Crystal, Symmetry, System, Method, Remark, Result, experimental value
Fe5 Ni3, Cmm2, 12 GPa, DFT (PBEsol), -, average volume per atom 10 Å³ per atom, -
eta2-AlCu, C2/m, -, SevenNet-0 (machine-learned potential), -, formation energy per atom -0.2 eV per atom, formation enthalpy = -9.5 kcal/mol (298 K)
B20 NiSi, P213, -1% uniaxial strain along [001], vdW-DF-cx, -, density of states within about 0.2 eV of the Fermi energy 0.330 states/eV per atom, -
Ge2 Ni1 Ru1, P2_1, 8 GPa, DFT (PBE), -, calculated VBM–CBM gap 0.0 eV, -
Cd4 S3 Se1, P3m1, -0.5% biaxial strain parallel to (0001), DFT (PBE), -, orientationally averaged effective hole mass (harmonic average) 0.313 m0; E_strain 0.529 meV atom⁻¹; direction-averaged in-plane stress σip (positive for tension) -0.434 GPa, -
B2 TiPt, Pm-3m, at 3 GPa, MEAM (force field), without LO-TO splitting, top zone-centre optical mode 269 cm^-1, -
C3 Nb1 Si2, P3m1, -, DFT (PBEsol), -, average volume per atom 12 Å³ per atom, -
tetradymite-type Sb2SeTe2, R-3m, -1% biaxial strain parallel to (0001), PBE+D3(BJ), -, frequency of the lowest Γ-point optical mode (negative values denote imaginary frequencies) 49.47 cm^-1, -
Li1 Mn2 O4 Sc1, P4/mmm, keeping the LiScFe2O4 lattice, optB88-vdW, -, density of states within about 0.2 eV of the Fermi energy 0.286 states/eV per atom; spin polarization near the Fermi level -44.87 %; maximum site-projected spin moment 2.933 Bohr magnetons, -
Al5 As2 P2 Sb1, I-4m2, -, DFT (PBE), -, formation energy per atom -0.5 eV per atom, -
S2 V1, P4_2/mnm, -, DFT (PBEsol), -, formation energy per atom -0.8 eV per atom, -
O8 Pt3 Rh1, P2/m, -, DFT (PBE), -, calculated VBM–CBM gap 0.0 eV, -
C2 Si1 Ti1, P3m1, -, HSEsol, -, calculated Eg^dir 2.190 eV, -
half-Heusler TaFeSb, -, -, r2SCAN meta-GGA, -, calculated Eg^dir 1.716 eV, -
Ge2 Pb1 Sn1, R3m, -, vdW-DF2, -, density of states within about 0.2 eV of the Fermi energy 0.206 states/eV per atom; Fermi velocity averaged over the Fermi surface 6.385 10⁵ m/s, -
TaMo4CN4, P-6m2, -, DFT (PBEsol), -, density of states within about 0.2 eV of the Fermi energy 0.414 states/eV per atom, -